rev-vdW-DF2 run on Ir(CH2CHCH2)* → Ir(CH2CHCH)* + H* on Si-terminated IrSi(011) (b < a < c) with 2.5 Cl nm⁻² preadsorbed, 1.57 nm² cell (remark: the barrier may be too low, as DFT didn't follow the whole path) finished: d_TS(C-H), breaking bond = 1.67 angstrom, imaginary frequency of the transition state (magnitude, rigid slab) = 718 cm-1, net QTAIM charge on the adsorbate in the transition state = -0.42 e, zero-point vibrational energy correction to the forward reaction barrier = -0.21 eV
rev-vdW-DF2 run on the reaction CH3CH(CH3)OH* → CH3C(CH3)OH* + H* on Ru(0001) precovered with 4.9 C2H5 per nm², 1.02 nm² cell (remark: the layer has a lower arrangement that the search missed; the search may have missed a lower arrangement of the layer) finished: d_TS(C-H), breaking bond = 1.59 angstrom, imaginary frequency of the transition state (magnitude, rigid slab) = 950 cm-1, net QTAIM charge on the adsorbate in the transition state = -0.17 e, zero-point vibrational energy correction to the forward reaction barrier = -0.19 eV
rev-vdW-DF2 run on reaction NiCp(NO)* → Ni(cyclo[CCHCHCHCH])(NO)* + H* on Al/Ni-terminated NiAl(110) precovered with 6.4 CH3 per nm², 0.94 nm² cell (remark: the layer rearranges into a higher form than its reference, and a lower one may exist) finished: d_TS(C-H), breaking bond = 1.72 angstrom, imaginary frequency of the transition state (magnitude, rigid slab) = 886 cm-1, net QTAIM charge on the adsorbate in the transition state = -2.08 e, zero-point vibrational energy correction to the forward reaction barrier = -0.18 eV
rev-vdW-DF2 run on CH3CH(CH3)OH* → CH3CH(CH2)OH* + H* on Mo(110) precovered with 2.9 (CH3)3CN/nm², 1.75 nm² cell finished: d_TS(C-H), breaking bond = 1.50 angstrom, imaginary frequency of the transition state (magnitude, rigid slab) = 1036 cm-1, net QTAIM charge on the adsorbate in the transition state = -0.40 e, zero-point vibrational energy correction to the forward reaction barrier = -0.14 eV
rev-vdW-DF2 run on the reaction HCHO* → HCO* + H* on Rh(111) precovered with 1.9 (EtCp) per nm², 1.57 nm² cell finished: d_TS(C-H), breaking bond = 1.44 angstrom, imaginary frequency of the transition state (magnitude, rigid slab) = 511 cm-1, net QTAIM charge on the adsorbate in the transition state = -0.49 e, zero-point vibrational energy correction to the forward reaction barrier = -0.12 eV
rev-vdW-DF2 run on reaction CH4* → CH3* + H* on Ni-terminated δ-Ni2Si(100) (axes b < a < c) precovered with 7.6 CH3 per nm², 1.05 nm² cell (remark: the layer rearranges into a higher form than its reference, and a lower one may exist; the search may have missed a lower arrangement of the layer) finished: d_TS(C-H), breaking bond = 1.71 angstrom, imaginary frequency of the transition state (magnitude, rigid slab) = 879 cm-1, net QTAIM charge on the adsorbate in the transition state = -0.19 e, zero-point vibrational energy correction to the forward reaction barrier = -0.12 eV
rev-vdW-DF2 run on reaction Ti(CH3)2Cp2* → Ti(cyclo[CCHCHCHCH])(CH3)2(Cp)* + H* on Si-terminated C54-TiSi2(111) precovered with 13.2 H per nm², 1.82 nm² cell (remark: the layer has a lower arrangement that the search missed; the surface itself rearranges; counts from the reactant's rearranged layer; the top may be too high, as its layer is in a higher form than the reactant's; the search may have missed a lower arrangement of the layer; may include a further rebuilding of the surface) finished: d_TS(C-H), breaking bond = 1.57 angstrom, imaginary frequency of the transition state (magnitude, rigid slab) = 1258 cm-1, net QTAIM charge on the adsorbate in the transition state = -0.60 e, zero-point vibrational energy correction to the forward reaction barrier = -0.18 eV
rev-vdW-DF2 run on reaction cyclo[CH2CH2CH2CHCHCH]* → chd* + H* on Si-terminated hexagonal MoSi2(10-11), chd: 1,3-cyclohexadiene finished: d_TS(C-H), breaking bond = 1.50 angstrom, imaginary frequency of the transition state (magnitude, rigid slab) = 1112 cm-1, net QTAIM charge on the adsorbate in the transition state = -0.94 e, zero-point vibrational energy correction to the forward reaction barrier = -0.20 eV
rev-vdW-DF2 run on N(CH3)2(ads) → CH3NCH2(ads) + H(ads) on RhSi(011) (MnP structure, b < a < c), Si termination, Si precoverage 12.6 nm⁻², 1.58 nm² cell (remark: the surface itself rearranges; the search may have missed a lower arrangement of the layer; the barrier may be too low, as DFT didn't follow the whole path) finished: d_TS(C-H), breaking bond = 1.82 angstrom, imaginary frequency of the transition state (magnitude, rigid slab) = 305 cm-1, net QTAIM charge on the adsorbate in the transition state = -0.81 e, zero-point vibrational energy correction to the forward reaction barrier = -0.18 eV
rev-vdW-DF2 run on surface reaction Co(CH2CHCH2)(CO)3(ads) → Co(CH2CHCH)(CO)3(ads) + H(ads) on Co/Si-terminated CoSi(100) initially covered with CH2CHCH2 at 2.6 per nm², 1.56 nm² cell finished: d_TS(C-H), breaking bond = 1.47 angstrom, imaginary frequency of the transition state (magnitude, rigid slab) = 528 cm-1, net QTAIM charge on the adsorbate in the transition state = -0.75 e, zero-point vibrational energy correction to the forward reaction barrier = -0.13 eV
rev-vdW-DF2 run on reaction ScCp2Cl* → Sc(cyclo[CCHCHCHCH])CpCl* + H* on Al/Sc-terminated Al3Sc(111) precovered with 10.3 H per nm², 2.03 nm² cell finished: d_TS(C-H), breaking bond = 1.45 angstrom, imaginary frequency of the transition state (magnitude, rigid slab) = 1196 cm-1, net QTAIM charge on the adsorbate in the transition state = -0.94 e, zero-point vibrational energy correction to the forward reaction barrier = -0.19 eV
rev-vdW-DF2 run on the reaction Ir(EtCp)(cod)* → Ir(cyclo[CCH2CH2CHCHCH2CH2CH])(EtCp)* + H* on Ir(211) precovered with 7.7 O per nm², 1.82 nm² cell, cod: 1,5-cyclooctadiene (remark: the barrier may be too high, as the path starts above the reactants' lowest state) finished: d_TS(C-H), breaking bond = 1.59 angstrom, imaginary frequency of the transition state (magnitude, rigid slab) = 845 cm-1, net QTAIM charge on the adsorbate in the transition state = 0.56 e, zero-point vibrational energy correction to the forward reaction barrier = -0.22 eV
rev-vdW-DF2 run on reaction Pt(MeCp)* + O* → Pt(cyclo[C(CH2)CHCHCHCH])* + OH* on Pt(111) (remark: the barrier may be too low, as DFT didn't follow the whole path) finished: d_TS(C-H), breaking bond = 1.49 angstrom, H-O separation at the saddle point for the nascent bond = 1.13 angstrom, imaginary frequency of the transition state (magnitude, rigid slab) = 781 cm-1, net QTAIM charge on the adsorbate in the transition state = -0.16 e, zero-point vibrational energy correction to the forward reaction barrier = -0.14 eV
rev-vdW-DF2 run on reaction Me-amd* → CH3NC(CH3)NCH2* + H* on Ni/Si-terminated NiSi(010) (axes b < a < c), Me-amd: N,N'-dimethylacetamidinate (remark: the barrier may be too low, as DFT didn't follow the whole path) finished: d_TS(C-H), breaking bond = 1.64 angstrom, imaginary frequency of the transition state (magnitude, rigid slab) = 449 cm-1, net QTAIM charge on the adsorbate in the transition state = -1.78 e, zero-point vibrational energy correction to the forward reaction barrier = -0.20 eV
rev-vdW-DF2 run on reaction (Cp)* → cyclo[CCHCHCHCH]* + H* on Al-terminated D023-ZrAl3(110) finished: d_TS(C-H), breaking bond = 1.67 angstrom, imaginary frequency of the transition state (magnitude, rigid slab) = 968 cm-1, net QTAIM charge on the adsorbate in the transition state = -1.89 e, zero-point vibrational energy correction to the forward reaction barrier = -0.22 eV
rev-vdW-DF2 run on elementary step CH3CCH3* → CH3CCH2* + H* on the Al/Cu-terminated θ-CuAl2(101) surface finished: d_TS(C-H), breaking bond = 1.53 angstrom, imaginary frequency of the transition state (magnitude, rigid slab) = 1008 cm-1, net QTAIM charge on the adsorbate in the transition state = -1.03 e, zero-point vibrational energy correction to the forward reaction barrier = -0.14 eV